Computed values

SnGe [P63mc], at 1.5 GPa
functional: PBEsol
density of states at the Fermi energy: 0.023 states/eV per atom

Al6MoTi [P4/mmm]
functional: PBE
density of states at the Fermi energy: 0.344 states/eV per atom

ReHfS2Se2 [P3m1], on the lattice of MoReS2Se2
functional: r2SCAN+rVV10
density of states at the Fermi energy: 0.815 states/eV per atom

Al [P6/mmm]
functional: PBEsol
density of states at the Fermi energy: 0.448 states/eV per atom
energy relative to fcc: 119.7 meV atom⁻¹